Calculated properties

the gas-phase oxidative addition Mo(CH2CHCHCH2)2 + H2O → MoH(CH2CHCHCH2)2(OH) / transition-state theory with Eckart tunneling on PW6B95-D3(BJ)//ωB97X-D3(BJ) (remark: the same calculation in ωB97M-V missed its lab check on rates; needs a change of spin, so may be far slower; another path, which needs no crossing of spins, may set the rate; may be far slower at low pressure) / log10 of the high-pressure-limit rate constant (cm³ molecule⁻¹ s⁻¹) for the singlet pathway at 100 °C: -22.5 / log10 of the high-pressure-limit rate constant (cm³ molecule⁻¹ s⁻¹) for the singlet pathway at 200 °C: -20.9 / log10 of the high-pressure-limit rate constant (cm³ molecule⁻¹ s⁻¹) for the singlet pathway at 300 °C: -19.8 / log10 of the high-pressure-limit rate constant (cm³ molecule⁻¹ s⁻¹) for the singlet pathway at 400 °C: -18.9
IrCl(CO)3 + HI → IrHClI(CO)3 (gas phase, oxidative addition) / transition-state theory with Eckart tunneling on PW6B95-D3(BJ)//ωB97X-D3(BJ) (remark: the same calculation in ωB97M-V missed its lab check on rates; may be far slower at low pressure) / log10(k∞/cm³ molecule⁻¹ s⁻¹) at 100 °C: -18.2 / log10(k∞/cm³ molecule⁻¹ s⁻¹) at 200 °C: -17.3 / log10(k∞/cm³ molecule⁻¹ s⁻¹) at 300 °C: -16.7 / log10(k∞/cm³ molecule⁻¹ s⁻¹) at 400 °C: -16.2
gas-phase reaction of the precursor Rh(C2H4)2(acac) with the co-reactant GeH4, giving RhH(C2H4)2(GeH3)(acac) by oxidative addition, acac: acetylacetonate / transition-state theory with Eckart tunneling on ωB97M-V//ωB97X-D3(BJ) (remark: this method missed its lab check on rates; may be far slower at low pressure) / log10(k∞/cm³ molecule⁻¹ s⁻¹) at 100 °C: -18.9 / log10(k∞/cm³ molecule⁻¹ s⁻¹) at 200 °C: -17.7 / log10(k∞/cm³ molecule⁻¹ s⁻¹) at 300 °C: -17.0 / log10(k∞/cm³ molecule⁻¹ s⁻¹) at 400 °C: -16.4
gas-phase ligand exchange Cu(P(CH3)3)(acac) + AlCl3 → Cu(P(CH3)3)Cl + Al(acac)Cl2, acac: acetylacetonate / transition-state theory with Eckart tunneling on r2SCAN-D4//ωB97X-D3(BJ) (remark: not checked against measurements; in ωB97M-V at 300 °C it's limited by collisions, so only an upper bound; a lower saddle may exist; overstated, as the saddle lies below the reactants) / log10(k∞/cm³ molecule⁻¹ s⁻¹) at 100 °C: -9.6 / log10(k∞/cm³ molecule⁻¹ s⁻¹) at 200 °C: -9.6 / log10(k∞/cm³ molecule⁻¹ s⁻¹) at 300 °C: -9.5 / log10(k∞/cm³ molecule⁻¹ s⁻¹) at 400 °C: -9.5
gas-phase reaction of copper N,N'-dimethylacetamidinate, Cu(Me-amd), with NH2 to form Cu(CH3NC(CH2)NCH3) and NH3, Me-amd: N,N'-dimethylacetamidinate / transition-state theory with Eckart tunneling on PW6B95-D3(BJ)//ωB97X-D3(BJ) (remark: not checked against measurements; overstated, as the saddle lies below the reactants; the pair may be trapped as a complex) / log10(k∞/cm³ molecule⁻¹ s⁻¹) at 100 °C: -13.6 / log10(k∞/cm³ molecule⁻¹ s⁻¹) at 200 °C: -13.9 / log10(k∞/cm³ molecule⁻¹ s⁻¹) at 300 °C: -14.0 / log10(k∞/cm³ molecule⁻¹ s⁻¹) at 400 °C: -14.1
protonolysis reaction GeCl4(g) + HBr(g) → GeBrCl3(g) + HCl(g) / transition-state theory with Eckart tunneling on PW6B95-D3(BJ)//ωB97X-D3(BJ) (remark: the same calculation in ωB97M-V missed its lab check on rates) / log10(k∞/cm³ molecule⁻¹ s⁻¹) at 100 °C: -31.0 / log10(k∞/cm³ molecule⁻¹ s⁻¹) at 200 °C: -27.1 / log10(k∞/cm³ molecule⁻¹ s⁻¹) at 300 °C: -24.6 / log10(k∞/cm³ molecule⁻¹ s⁻¹) at 400 °C: -22.7
Rh(Me-amd)(CO)2(g) + CH3(g) → Rh(CH3NC(CH3)NCH2)(CO)2(g) + CH4(g), Me-amd: N,N'-dimethylacetamidinate / transition-state theory with Eckart tunneling on PW6B95-D3(BJ)//ωB97X-D3(BJ) (remark: not checked against measurements) / log10(k∞/cm³ molecule⁻¹ s⁻¹) at 100 °C: -15.6 / log10(k∞/cm³ molecule⁻¹ s⁻¹) at 200 °C: -15.2 / log10(k∞/cm³ molecule⁻¹ s⁻¹) at 300 °C: -14.8 / log10(k∞/cm³ molecule⁻¹ s⁻¹) at 400 °C: -14.6
gas-phase oxidative addition NbHCp2 + CH3OH → NbH2(CH3O)Cp2 / transition-state theory with Eckart tunneling on ωB97M-V//ωB97X-D3(BJ) (remark: this method missed its lab check on rates; needs a change of spin, so may be far slower; may be far slower at low pressure) / log10 of the high-pressure-limit rate constant (cm³ molecule⁻¹ s⁻¹) for the singlet pathway at 100 °C: -19.4 / log10 of the high-pressure-limit rate constant (cm³ molecule⁻¹ s⁻¹) for the singlet pathway at 200 °C: -18.7 / log10 of the high-pressure-limit rate constant (cm³ molecule⁻¹ s⁻¹) for the singlet pathway at 300 °C: -18.1 / log10 of the high-pressure-limit rate constant (cm³ molecule⁻¹ s⁻¹) for the singlet pathway at 400 °C: -17.6
formation of Ru(N(CH3)2)F4 and SiH3F from RuF5 and SiH3N(CH3)2 by gas-phase ligand exchange / transition-state theory with Eckart tunneling on ωB97M-V//ωB97X-D3(BJ) (remark: not checked against measurements; in ωB97M-V at 300 °C it's limited by collisions, so only an upper bound; needs a change of spin, so may be far slower; overstated, as the saddle lies below the reactants) / log₁₀ of the high-pressure limiting rate coefficient in cm³ molecule⁻¹ s⁻¹ for the quartet channel at 100 °C: -9.5 / log₁₀ of the high-pressure limiting rate coefficient in cm³ molecule⁻¹ s⁻¹ for the quartet channel at 200 °C: -9.5 / log₁₀ of the high-pressure limiting rate coefficient in cm³ molecule⁻¹ s⁻¹ for the quartet channel at 300 °C: -9.4 / log₁₀ of the high-pressure limiting rate coefficient in cm³ molecule⁻¹ s⁻¹ for the quartet channel at 400 °C: -9.4
gas-phase insertion Si(CH3)3(N(CH3)2) + SiHCl → CH3N(CH3)Si(CH3)2SiHClCH3 / transition-state theory with Eckart tunneling on PW6B95-D3(BJ)//ωB97X-D3(BJ) (remark: the same calculation in ωB97M-V missed its lab check on rates; may be far slower at low pressure) / log10(k∞/cm³ molecule⁻¹ s⁻¹) at 100 °C: -21.7 / log10(k∞/cm³ molecule⁻¹ s⁻¹) at 200 °C: -20.5 / log10(k∞/cm³ molecule⁻¹ s⁻¹) at 300 °C: -19.7 / log10(k∞/cm³ molecule⁻¹ s⁻¹) at 400 °C: -19.1
the gas-phase silylation RuCl4 + SiHCl3 → Ru(SiCl3)Cl3 + HCl / transition-state theory with Eckart tunneling on PBE0-D3(BJ)//ωB97X-D3(BJ) (remark: not checked against measurements; a ground state's spin is unsure) / log10(k∞/cm³ molecule⁻¹ s⁻¹) at 100 °C: -27.6 / log10(k∞/cm³ molecule⁻¹ s⁻¹) at 200 °C: -24.9 / log10(k∞/cm³ molecule⁻¹ s⁻¹) at 300 °C: -23.0 / log10(k∞/cm³ molecule⁻¹ s⁻¹) at 400 °C: -21.7
exchange reaction HfI4(g) + SiCl4(g) → HfClI3(g) + SiCl3I(g) / transition-state theory with Eckart tunneling on r2SCAN-D4//ωB97X-D3(BJ) (remark: not checked against measurements) / log10(k∞/cm³ molecule⁻¹ s⁻¹) at 100 °C: -30.1 / log10(k∞/cm³ molecule⁻¹ s⁻¹) at 200 °C: -26.8 / log10(k∞/cm³ molecule⁻¹ s⁻¹) at 300 °C: -24.7 / log10(k∞/cm³ molecule⁻¹ s⁻¹) at 400 °C: -23.1
the gas-phase protolysis GeCl4 + HN(CH3)2 → GeCl3N(CH3)2 + HCl / transition-state theory with Eckart tunneling on ωB97M-V//ωB97X-D3(BJ) (remark: this method missed its lab check on rates) / log10(k∞/cm³ molecule⁻¹ s⁻¹) at 100 °C: -18.5 / log10(k∞/cm³ molecule⁻¹ s⁻¹) at 200 °C: -17.7 / log10(k∞/cm³ molecule⁻¹ s⁻¹) at 300 °C: -17.2 / log10(k∞/cm³ molecule⁻¹ s⁻¹) at 400 °C: -16.8
exchange reaction Sn(CH3)4(g) + Zn(C2H5)2(g) → Sn(C2H5)(CH3)3(g) + Zn(C2H5)(CH3)(g) / transition-state theory with Eckart tunneling on r2SCAN-D4//ωB97X-D3(BJ) (remark: not checked against measurements) / log10(k∞/cm³ molecule⁻¹ s⁻¹) at 100 °C: -31.9 / log10(k∞/cm³ molecule⁻¹ s⁻¹) at 200 °C: -28.4 / log10(k∞/cm³ molecule⁻¹ s⁻¹) at 300 °C: -26.1 / log10(k∞/cm³ molecule⁻¹ s⁻¹) at 400 °C: -24.4
protonolysis reaction SiBr3OH(g) + H2O(g) → SiBr2(OH)2(g) + HBr(g) / transition-state theory with Eckart tunneling on PW6B95-D3(BJ)//ωB97X-D3(BJ) (remark: the same calculation in ωB97M-V missed its lab check on rates; part of the path wasn't followed, so the barrier may be higher) / log10(k∞/cm³ molecule⁻¹ s⁻¹) at 100 °C: -22.6 / log10(k∞/cm³ molecule⁻¹ s⁻¹) at 200 °C: -20.8 / log10(k∞/cm³ molecule⁻¹ s⁻¹) at 300 °C: -19.7 / log10(k∞/cm³ molecule⁻¹ s⁻¹) at 400 °C: -18.8
gas-phase reaction Rh(acac) + H2S → RhH(acac)(SH), acac: acetylacetonate / transition-state theory with Eckart tunneling on CCSD(T)//ωB97X-D3(BJ) (remark: the same calculation in ωB97M-V missed its lab check on rates; in ωB97M-V at 300 °C it's limited by collisions, so only an upper bound; a ground state's spin is unsure; needs a change of spin, so may be far slower; overstated, as the saddle lies below the reactants; may be far slower at low pressure; its basis overbinds saddles with such heavy atoms, so the barrier is probably too low) / log10 of the high-pressure-limit rate constant (cm³ molecule⁻¹ s⁻¹) for the singlet pathway at 100 °C: -9.4 / log10 of the high-pressure-limit rate constant (cm³ molecule⁻¹ s⁻¹) for the singlet pathway at 200 °C: -9.3 / log10 of the high-pressure-limit rate constant (cm³ molecule⁻¹ s⁻¹) for the singlet pathway at 300 °C: -9.3 / log10 of the high-pressure-limit rate constant (cm³ molecule⁻¹ s⁻¹) for the singlet pathway at 400 °C: -9.3
the gas-phase ligand exchange WOF4 + SiH2Cl2 → WH(O)F3 + SiHCl2F / transition-state theory with Eckart tunneling on ωB97M-V//ωB97X-D3(BJ) (ωB97X-V for some structures) (remark: not checked against measurements) / log10(k∞/cm³ molecule⁻¹ s⁻¹) at 100 °C: -25.4 / log10(k∞/cm³ molecule⁻¹ s⁻¹) at 200 °C: -23.2 / log10(k∞/cm³ molecule⁻¹ s⁻¹) at 300 °C: -21.7 / log10(k∞/cm³ molecule⁻¹ s⁻¹) at 400 °C: -20.6
the gas-phase protolysis ZrF4 + HN(CH3)2 → Zr(N(CH3)2)F3 + HF / transition-state theory with Eckart tunneling on PBE0-D3(BJ)//ωB97X-D3(BJ) (remark: the same calculation in ωB97M-V missed its lab check on rates) / log10(k∞/cm³ molecule⁻¹ s⁻¹) at 100 °C: -23.9 / log10(k∞/cm³ molecule⁻¹ s⁻¹) at 200 °C: -21.5 / log10(k∞/cm³ molecule⁻¹ s⁻¹) at 300 °C: -20.0 / log10(k∞/cm³ molecule⁻¹ s⁻¹) at 400 °C: -18.9
gas-phase silylation reaction WOF4 + SiHCl3 → WO(SiCl3)F3 + HF / transition-state theory with Eckart tunneling on PBE0-D3(BJ)//ωB97X-D3(BJ) (ωB97X-V for some structures) (remark: not checked against measurements) / log10(k∞/cm³ molecule⁻¹ s⁻¹) at 100 °C: -41.1 / log10(k∞/cm³ molecule⁻¹ s⁻¹) at 200 °C: -35.6 / log10(k∞/cm³ molecule⁻¹ s⁻¹) at 300 °C: -31.9 / log10(k∞/cm³ molecule⁻¹ s⁻¹) at 400 °C: -29.3
protonolysis reaction W(OH)2Cl4(g) + H2O(g) → W(OH)3Cl3(g) + HCl(g) / transition-state theory with Eckart tunneling on ωB97M-V//ωB97X-D3(BJ) (remark: this method missed its lab check on rates) / log10(k∞/cm³ molecule⁻¹ s⁻¹) at 100 °C: -23.1 / log10(k∞/cm³ molecule⁻¹ s⁻¹) at 200 °C: -21.1 / log10(k∞/cm³ molecule⁻¹ s⁻¹) at 300 °C: -19.9 / log10(k∞/cm³ molecule⁻¹ s⁻¹) at 400 °C: -18.9
exchange reaction SiBr4(g) + Al(C2H5)3(g) → SiBr3CH2CH3(g) + Al(C2H5)2Br(g) / transition-state theory with Eckart tunneling on PBE0-D3(BJ)//ωB97X-D3(BJ) (remark: not checked against measurements) / log10(k∞/cm³ molecule⁻¹ s⁻¹) at 100 °C: -25.6 / log10(k∞/cm³ molecule⁻¹ s⁻¹) at 200 °C: -23.6 / log10(k∞/cm³ molecule⁻¹ s⁻¹) at 300 °C: -22.2 / log10(k∞/cm³ molecule⁻¹ s⁻¹) at 400 °C: -21.2
protonolysis reaction BBr2F(g) + HF(g) → BBrF2(g) + HBr(g) / transition-state theory with Eckart tunneling on PBE0-D3(BJ)//ωB97X-D3(BJ) (remark: the same calculation in ωB97M-V missed its lab check on rates) / log10(k∞/cm³ molecule⁻¹ s⁻¹) at 100 °C: -18.5 / log10(k∞/cm³ molecule⁻¹ s⁻¹) at 200 °C: -17.4 / log10(k∞/cm³ molecule⁻¹ s⁻¹) at 300 °C: -16.6 / log10(k∞/cm³ molecule⁻¹ s⁻¹) at 400 °C: -16.0
gas-phase reaction Sc(N(CH3)2)3 + OH → Sc(CH3NCH2)(N(CH3)2)2 + H2O / transition-state theory with Eckart tunneling on PBE0-D3(BJ)//ωB97X-D3(BJ) (remark: not checked against measurements; in ωB97M-V at 300 °C it's limited by collisions, so only an upper bound; overstated, as the saddle lies below the reactants; the pair may be trapped as a complex) / log10(k∞/cm³ molecule⁻¹ s⁻¹) at 100 °C: -9.3 / log10(k∞/cm³ molecule⁻¹ s⁻¹) at 200 °C: -9.2 / log10(k∞/cm³ molecule⁻¹ s⁻¹) at 300 °C: -9.2 / log10(k∞/cm³ molecule⁻¹ s⁻¹) at 400 °C: -9.1
the gas-phase protolysis Sb(N(CH3)2)3 + CH3OH → Sb(N(CH3)2)2(CH3O) + HN(CH3)2 / transition-state theory with Eckart tunneling on PW6B95-D3(BJ)//ωB97X-D3(BJ) (remark: the same calculation in ωB97M-V missed its lab check on rates) / log10(k∞/cm³ molecule⁻¹ s⁻¹) at 100 °C: -17.0 / log10(k∞/cm³ molecule⁻¹ s⁻¹) at 200 °C: -16.5 / log10(k∞/cm³ molecule⁻¹ s⁻¹) at 300 °C: -16.1 / log10(k∞/cm³ molecule⁻¹ s⁻¹) at 400 °C: -15.9
gas-phase abstraction TiCpCl3 + SiCl3 → TiCpCl2 + SiCl4 / transition-state theory with Eckart tunneling on ωB97M-V//ωB97X-D3(BJ) (remark: not checked against measurements; overstated, as the saddle lies below the reactants) / log10(k∞/cm³ molecule⁻¹ s⁻¹) at 100 °C: -14.6 / log10(k∞/cm³ molecule⁻¹ s⁻¹) at 200 °C: -15.0 / log10(k∞/cm³ molecule⁻¹ s⁻¹) at 300 °C: -15.3 / log10(k∞/cm³ molecule⁻¹ s⁻¹) at 400 °C: -15.5
gas-phase abstraction Ti(CH3CH(CH3)O)4 + CH3 → Ti(CH3CH(CH2)O)(CH3CH(CH3)O)3 + CH4 / transition-state theory with Eckart tunneling on PW6B95-D3(BJ)//ωB97X-D3(BJ) (remark: not checked against measurements) / log10(k∞/cm³ molecule⁻¹ s⁻¹) at 100 °C: -18.9 / log10(k∞/cm³ molecule⁻¹ s⁻¹) at 200 °C: -17.9 / log10(k∞/cm³ molecule⁻¹ s⁻¹) at 300 °C: -17.2 / log10(k∞/cm³ molecule⁻¹ s⁻¹) at 400 °C: -16.6
gas-phase oxidative addition Rh(hfac)(CO)2 + N2H4 → Rh(hfac)(NH2)2(CO)2, hfac: hexafluoroacetylacetonate / transition-state theory with Eckart tunneling on PW6B95-D3(BJ)//ωB97X-D3(BJ) (remark: the same calculation in ωB97M-V missed its lab check on rates; spin-contaminated; may be far slower at low pressure) / log10(k∞/cm³ molecule⁻¹ s⁻¹) at 100 °C: -40.8 / log10(k∞/cm³ molecule⁻¹ s⁻¹) at 200 °C: -35.2 / log10(k∞/cm³ molecule⁻¹ s⁻¹) at 300 °C: -31.4 / log10(k∞/cm³ molecule⁻¹ s⁻¹) at 400 °C: -28.8
MoBr4 + CH4 → MoH(CH3)Br4 (gas phase, oxidative addition) / transition-state theory with Eckart tunneling on CCSD(T)//ωB97X-D3(BJ) (remark: the same calculation in ωB97M-V missed its lab check on rates; needs a change of spin, so may be far slower; may be far slower at low pressure; its basis overbinds saddles with such heavy atoms, so the barrier is probably too low) / log10 of the high-pressure-limit rate constant (cm³ molecule⁻¹ s⁻¹) for the singlet pathway at 100 °C: -40.3 / log10 of the high-pressure-limit rate constant (cm³ molecule⁻¹ s⁻¹) for the singlet pathway at 200 °C: -34.5 / log10 of the high-pressure-limit rate constant (cm³ molecule⁻¹ s⁻¹) for the singlet pathway at 300 °C: -30.6 / log10 of the high-pressure-limit rate constant (cm³ molecule⁻¹ s⁻¹) for the singlet pathway at 400 °C: -27.8
the gas-phase protolysis RuCl4 + N2H4 → Ru(NH2NH)Cl3 + HCl / transition-state theory with Eckart tunneling on CCSD(T)//ωB97X-D3(BJ) (remark: the same calculation in ωB97M-V missed its lab check on rates; in ωB97M-V at 300 °C it's limited by collisions, so only an upper bound; a ground state's spin is unsure; needs a change of spin, so may be far slower; overstated, as the saddle lies below the reactants; its basis overbinds saddles with such heavy atoms, so the barrier is probably too low) / decadic logarithm of the infinite-pressure rate coefficient in cm³ s⁻¹ molecule⁻¹ for the triplet route at 100 °C: -9.4 / decadic logarithm of the infinite-pressure rate coefficient in cm³ s⁻¹ molecule⁻¹ for the triplet route at 200 °C: -9.3 / decadic logarithm of the infinite-pressure rate coefficient in cm³ s⁻¹ molecule⁻¹ for the triplet route at 300 °C: -9.3 / decadic logarithm of the infinite-pressure rate coefficient in cm³ s⁻¹ molecule⁻¹ for the triplet route at 400 °C: -9.3
protonolysis reaction NbCl5 + CH3C(O)OH → Nb(CH3C(O)O)Cl4 + HCl in the gas phase / transition-state theory with Eckart tunneling on PW6B95-D3(BJ)//ωB97X-D3(BJ) (remark: the same calculation in ωB97M-V missed its lab check on rates; overstated, as the saddle lies below the reactants) / log10(k∞/cm³ molecule⁻¹ s⁻¹) at 100 °C: -14.1 / log10(k∞/cm³ molecule⁻¹ s⁻¹) at 200 °C: -14.1 / log10(k∞/cm³ molecule⁻¹ s⁻¹) at 300 °C: -14.0 / log10(k∞/cm³ molecule⁻¹ s⁻¹) at 400 °C: -13.9
gas-phase reaction PtH(CH3)(COD) + BH3 → PtH2(COD) + BH2CH3, cod: 1,5-cyclooctadiene / transition-state theory with Eckart tunneling on ωB97M-V//ωB97X-D3(BJ) (remark: not checked against measurements; overstated, as the saddle lies below the reactants) / log10(k∞/cm³ molecule⁻¹ s⁻¹) at 100 °C: -11.8 / log10(k∞/cm³ molecule⁻¹ s⁻¹) at 200 °C: -12.3 / log10(k∞/cm³ molecule⁻¹ s⁻¹) at 300 °C: -12.5 / log10(k∞/cm³ molecule⁻¹ s⁻¹) at 400 °C: -12.6
the gas-phase protolysis HfI4 + HBr → HfBrI3 + HI / transition-state theory with Eckart tunneling on PW6B95-D3(BJ)//ωB97X-D3(BJ) (remark: the same calculation in ωB97M-V missed its lab check on rates) / log10(k∞/cm³ molecule⁻¹ s⁻¹) at 100 °C: -15.2 / log10(k∞/cm³ molecule⁻¹ s⁻¹) at 200 °C: -14.5 / log10(k∞/cm³ molecule⁻¹ s⁻¹) at 300 °C: -14.1 / log10(k∞/cm³ molecule⁻¹ s⁻¹) at 400 °C: -13.7